Simulation summary

ScZr3Ni12 [P-6m2] by r2SCAN meta-GGA → E_f -0.4 eV atom⁻¹
SnIr2Se5 [P2/m, #10] by r2SCAN+rVV10 → E_f -0.5 eV atom⁻¹
Cs2NaGaF6 [Fm-3m, #225] by r2SCAN meta-GGA → E_f -3.1 eV atom⁻¹
RbLiS [P2_13, #198] by r2SCAN meta-GGA → E_f -1.3 eV atom⁻¹
ThNi8BeSi4 [Cc] by r2SCAN meta-GGA → E_f -0.6 eV atom⁻¹
MnGeO2 [C2/c, #15] by r2SCAN+U → E_f -1.5 eV atom⁻¹
Pb2GaF7 [I-42d, #122] by DFT (PBE) → E_f -2.4 eV atom⁻¹
GdHg6Sn [Fm-3m, #225] by r2SCAN meta-GGA → E_f -0.1 eV atom⁻¹
chalcopyrite BeGeAs2 by HSE06 hybrid DFT → E_f -0.2 eV atom⁻¹
SbOF [Pna21] by r2SCAN meta-GGA → E_f -1.9 eV atom⁻¹
Ca3AgAu2P3 [P6_3/mmc, #194] by r2SCAN meta-GGA → E_f -1.0 eV atom⁻¹
Ti6GaPb [P-6m2] by DFT (PBE) → E_f -0.2 eV atom⁻¹